{"compound": "Fe3Pd2", "space_group": "I4/mmm, No. 139", "method": "G0W0 from PBEsol", "PBEsol+G0W0 quasiparticle lifetime of electrons 2 eV above the Fermi level [fs]": 1.9, "electron λ_inel (2 eV, G₀W₀ on PBEsol) [nm]": 1.0, "electron λ_inel (5 eV, G₀W₀ on PBEsol) [nm]": 1.2, "inelastic lifetime τ of 2 eV holes from PBEsol-based G0W0 [fs]": 3.6, "inelastic mean free path λ_h for holes at 2 eV from one-shot GW with a PBEsol starting point [nm]": 0.9, "majority-to-minority electron IMFP ratio λ↑/λ↓ at 2 eV from G₀W₀ with a PBEsol starting point": 32.0}
{"compound": "HfTaZnGa4Ge", "space_group": "P2, No. 3", "system": "spin-orbit: if heavy", "method": "Ziman's formula (on r2SCAN's electron-phonon coupling, with PBEsol's spin-orbit correction)", "r2SCAN phonon-limited temperature coefficient of resistivity α at 300 K with any correction for spin-orbit coupling [% per K]": 0.359}
{"compound": "CaCu4P2", "space_group": "Cmmm, No. 65", "system": "start: r²SCAN", "method": "G0W0 from r2SCAN", "τ_e at 2 eV (G₀W₀) [fs]": 9.7, "electron inelastic mean free path λ at 2 eV in the G0W0 approximation [nm]": 6.6, "G0W0 hole lifetime at 2 eV [fs]": 9.8, "inelastic scattering length of holes at 2 eV in the G0W0 approximation [nm]": 2.3, "electron inelastic mean free path λ at 5 eV in the G0W0 approximation [nm]": 1.8}
{"compound": "Y2CF2", "space_group": "P-3m1, No. 164", "method": "HSE06 hybrid DFT", "calculated energy gap [eV]": 1.95}